Simulation summary

Q: What does HSE give for the (101) surface of MoIr₅Al₄ (space group P4/mmm, no. 123) (11.4 Å film) (remark: doubtful: it includes the strain energy of another functional's geometry)?
A: The surface energy γ is 2.99 J/m^2.

Q: What does r2SCAN+rVV10+SOC give for the (101̄0) surface of BaMgCu₂ (space group P6₃/mmc, no. 194) (7.8 Å film) (remark: doubtful: it includes the strain energy of another functional's geometry)?
A: The surface energy γ is 1.04 J/m^2.

Task: estimate the GGA-PBEsol result for the (001) surface of HfNb₂Ge (space group Cmcm, no. 63) (8.1 Å film).
Answer: surface energy γ 2.38 J/m^2

Q: What does rev-vdW-DF2 give for the (101) surface of Zr₄Ag (space group I4/mmm, no. 139) (9.4 Å film) (remark: doubtful: it includes the strain energy of another functional's geometry)?
A: The surface energy γ is 1.90 J/m^2.

Task: estimate the N12 result for the (010) surface of TlHfSe₂Cl (space group P2₁/m, no. 11) (11.3 Å film) (remark: doubtful: it includes the strain energy of another functional's geometry).
Answer: surface energy γ 0.15 J/m^2

Q: What does PET-OMAD-S (machine-learned potential) give for the (101̄0) surface of Mg₃Ir₂RhGa₃ (space group P6̄2m, no. 189) (18.8 Å film)?
A: The surface energy γ is 1.61 J/m^2.

Task: estimate the PBEsol+SOC result for the (100) surface of SrMnSi (space group P4/nmm, no. 129) (3.9 Å film).
Answer: surface energy γ 1.23 J/m^2

Q: What does MACE-MPA-0 (machine-learned potential) give for the (110) surface of Ti₄RuPd (space group P4/mmm, no. 123) (4.3 Å film)?
A: The surface energy γ is 1.85 J/m^2.

Task: estimate the PET-OMat-S (machine-learned potential) result for the (100) surface of ScCuSSe (space group C2/m) (12.4 Å film).
Answer: surface energy γ 0.29 J/m^2

Q: What does r2SCAN+D3(BJ) give for the (100) surface of AuAsO₄ (space group I4̄, no. 82) (6.0 Å film)?
A: The surface energy γ is 0.60 J/m^2.

Task: estimate the CHGNet 0.3.0 (machine-learned potential) result for the (001) surface of NaMoF₆ (space group Fm3̄m, no. 225) (8.3 Å film).
Answer: surface energy γ 0.09 J/m^2

Task: estimate the r2SCAN+D3(BJ)-ATM result for the (100) surface of ZrRuPdGa (space group I-4m2) (6.3 Å film).
Answer: surface energy γ 2.18 J/m^2

Task: estimate the PET-OMAD-S (machine-learned potential) result for the (112̄0) surface of TlCdInBr₆ (space group P312, no. 149) (10.5 Å film).
Answer: surface energy γ 0.13 J/m^2

Q: What does WC give for the (100) surface of KRh2P2 (space group I4/mmm) (5.8 Å film)?
A: The surface energy γ is 1.26 J/m^2.

Q: What does GGA-PBEsol give for the (100) surface of SmNi₂B₂C (space group I4/mmm, no. 139) (5.4 Å film)?
A: The surface energy γ is 2.12 J/m^2.

Task: estimate the DFT-LDA result for the (100) surface of CaRh₂Ge₂ (space group I4/mmm, no. 139) (6.2 Å film) (remark: doubtful: it includes the strain energy of another functional's geometry).
Answer: surface energy γ 1.71 J/m^2

Q: What does BEEF-vdW give for the (001) surface of Ti₅C₄O (space group Immm, no. 71) (15.2 Å film) (remark: doubtful: it includes the strain energy of another functional's geometry)?
A: The surface energy γ is 3.38 J/m^2.

Q: What does GGA-PBEsol give for the (101̄0) surface of Ta₄Nb₅ (space group P3̄m1, no. 164) (12.0 Å film)?
A: The surface energy γ is 2.74 J/m^2.

Task: estimate the GGA-PBEsol result for the (101) surface of Ru₂CoAl₂ (space group I4/mmm, no. 139) (9.0 Å film).
Answer: surface energy γ 2.75 J/m^2

Q: What does r²SCAN give for the (100) surface of GdPd₂Si (space group Pnma, no. 62) (7.3 Å film)?
A: The surface energy γ is 1.65 J/m^2.

Q: What does SCAN+rVV10 give for the (010) surface of BaO6Cl2 (space group Fdd2) (13.3 Å film) (remark: doubtful: it includes the strain energy of another functional's geometry)?
A: The surface energy γ is 0.31 J/m^2.

Task: estimate the GGA-PBEsol result for the (100) surface of ScPtAg (space group P4/nmm, no. 129) (8.7 Å film).
Answer: surface energy γ 1.67 J/m^2

Q: What does BEEF-vdW give for the (110) surface of CdSnO₂ (space group P2₁/m, no. 11) (8.3 Å film) (remark: doubtful: it includes the strain energy of another functional's geometry)?
A: The surface energy γ is 0.25 J/m^2.

Task: estimate the GGA-PBEsol result for the (110) surface of IrCo₂Ga (space group F4̄3m, no. 216) (4.1 Å film).
Answer: surface energy γ 2.00 J/m^2

Task: estimate the SevenNet-0 (machine-learned potential) result for the (010) surface of Ti₂V₃Si₄ (space group P2₁/c, no. 14) (12.8 Å film).
Answer: surface energy γ 2.24 J/m^2

Task: estimate the PET-OMat-S (machine-learned potential) result for the (100) surface of Ti₂NbAl₅ (space group I4/mmm, no. 139) (9.8 Å film).
Answer: surface energy γ 1.57 J/m^2

Q: What does r2SCAN+SOC give for the (11-20) surface of Y3C (space group R-3m) (7.1 Å film)?
A: The surface energy γ is 1.14 J/m^2.

Task: estimate the r2SCAN+SOC result for the (110) surface of Hf3RhCu2 (space group P4/mmm) (9.2 Å film) (remark: doubtful: it includes the strain energy of another functional's geometry).
Answer: surface energy γ 1.77 J/m^2

Task: estimate the PET-OMAD-S (machine-learned potential) result for the (001) surface of TaPt (space group Pmma, no. 51) (5.0 Å film).
Answer: surface energy γ 2.01 J/m^2

Task: estimate the vdW-DF2 result for the (100) surface of SrNbNO₂ (space group I4cm, no. 108) (11.1 Å film) (remark: doubtful: it includes the strain energy of another functional's geometry).
Answer: surface energy γ 1.19 J/m^2

Q: What does MS-B86bl give for the (100) surface of CaLa₂Pt₂ (space group P4/mbm, no. 127) (7.9 Å film) (remark: doubtful: it includes the strain energy of another functional's geometry)?
A: The surface energy γ is 0.70 J/m^2.

Q: What does r2SCAN+D3(BJ)-ATM give for the (100) surface of CaCuSn (space group P4/nmm, no. 129) (4.4 Å film)?
A: The surface energy γ is 0.97 J/m^2.